First-principles data

| formula | symmetry | theory | result |
|---|---|---|---|
| PuMg2N3 | #62 | DFT-r2SCAN | electron density of states mass 16 m_e; effective density of conduction states at 300 K 1.5e+21 per cm³; distance to the next conduction band of its spin 0.00 eV; hole mass 2.5 m_e; hole density of states mass 3.5 m_e; effective density of valence states at 300 K 1.7e+20 per cm³ |
| NiYSb | #194 | DFT-r2SCAN | mean Bader charge (Y) 1.72 e; mean Bader charge (Ni) -0.67 e; mean Bader charge (Sb) -1.06 e |
| InMn2BiO6 | #146 | DFT-HSE06 | calculated least direct gap 1.50 eV; calculated band gap with spin-orbit coupling 1.09 eV |
| SnGa3Cu4Y2 | #115 | DFT-r2SCAN | interband ε2 (3 eV) 11; interband ε2 (5 eV) 8.3 |
| Ga5Ag4Mg2 | #71 | DFT-r2SCAN | field gradient Vzz (Mg) 1.19 ×10²¹ V/m²; field gradient's asymmetry (Mg) 0.09; quadrupole coupling size (Mg) 5.72 MHz; highest NQR line (Mg) 1.71 MHz; field gradient Vzz (Ag) 2.61 ×10²¹ V/m²; field gradient's asymmetry (Ag) 0.76 |
| CeBa2O4 | #139 | r²SCAN with spin–orbit coupling | valence spin splitting 0.00 meV; valence spin splitting coefficient α 0.00 eV Å; conduction spin splitting 0.00 meV; conduction spin splitting coefficient α 0.00 eV Å |
| V4Cr3Co | Pmmm | DFT-r2SCAN | magnetic moment 0.15 μB per atom |
| C16H14ClNO3S | #1 | r²SCAN+rVV10 shifted to the HSE06 gap | refractive index at 589 nm (at 28° from a) 1.56; refractive index at 589 nm (at 38° from b) 1.99; refractive index at 589 nm (at 33° from c) 2.35 |
| TiMnLa2S6 | #14 | DFT-r2SCAN | electrons per atom (filled shells, La 5d) 1.7; electrons per atom (filled shells, La 4f) 0.2; band centre from the valence band top (filled shells, La 4f) -1.94 eV; electrons per atom (filled shells, Mn 3d) 5.3; band centre from the valence band top (filled shells, Mn 3d) -2.83 eV; electrons per atom (filled shells, Ti 3d) 2.6 |
| AlNi8Si2 | #71 | DFT-r2SCAN | reflectance (450 nm) 51 %; reflectance (550 nm) 64 %; reflectance (633 nm) 67 %; reflectance (650 nm) 68 % |
| SnCo2Sc2 | #65 | DFT-r2SCAN | plasma frequency 4.43 eV; rms Fermi velocity 5.59 ×10⁵ m/s; resistivity times mean free path 15.1 ×10⁻¹⁶ Ω m²; lowest plasma frequency 2.67 eV; highest plasma frequency 5.20 eV; resistivity times mean free path along best axis 10.7 ×10⁻¹⁶ Ω m² |
| Cu2IBr | #122 | r²SCAN with spin–orbit coupling | valence split off energy 0.23 eV; valence spin splitting 0.00 meV; conduction spin splitting 0.00 meV |